Calculated properties

Formula & Functional & Remark & Calculated band-gap energy of the gate insulator [eV] \\
\hline
GaN/amorphous Al2Sn2O7 interface & dielectric-dependent PBE0 & a learned potential made the glass & 4.34 \\